| Crystal | Space group | System | Theory | Remark | Formation enthalpy [eV per atom] |
|---|---|---|---|---|---|
| W4TaTi | F-43m, #216 | - | rev-vdW-DF2 | doubtful: it includes the strain energy of another functional's geometry | 0.04 |
| Zn4Hg2SeTe5 | P3m1, #156 | - | DFT (PBEsol) | - | -0.33 |
| Cs2SeS2 | Cmc21, #36 | - | DFT (PBEsol) | - | -0.86 |
| SnPb2I6 | R-3m, #166 | - | r²SCAN+rVV10 | - | -0.93 |
| Ru4Ir3 | Imm2, #44 | - | DFT (PBEsol) | - | 0.00 |
| Zr7HfC4N | R3m, #160 | - | MS-PBEl | - | -0.94 |
| MgSc3S | Cmcm | - | SevenNet-l3i5 (machine-learned potential) | - | -0.74 |
| Li3NaO4 | P-1, #2 | P-1-ordered, unlike-pair fraction 44% | DFT-LDA | doubtful: it includes the strain energy of another functional's geometry | -1.57 |
| V2Ag2MgBaO8 | P-3, #147 | - | DFT-LDA | doubtful: it includes the strain energy of another functional's geometry | -2.36 |
| IrSeSO8 | Cm, #8 | - | r²SCAN+D3(BJ) | - | -0.82 |
| Mo5W2Ta | P42/mmc, #131 | - | DFT-LDA | doubtful: it includes the strain energy of another functional's geometry | -0.07 |
| InCd2SbO6 | R3, #146 | - | revTPSS | doubtful: it includes the strain energy of another functional's geometry | -1.38 |
| Al3InN3Sb | P3m1, #156 | - | rev-vdW-DF2 | - | -1.02 |
| MnHfO4 | P21/c, #14 | - | r2SCAN meta-GGA | - | -2.90 |
| Cu2UGe2 | P4/nmm, #129 | - | DFT (PBEsol) | - | -0.14 |
| CAtN | R3m, #160 | - | PET-MAD-S 1.6+D3(BJ) (machine-learned potential) | - | 0.47 |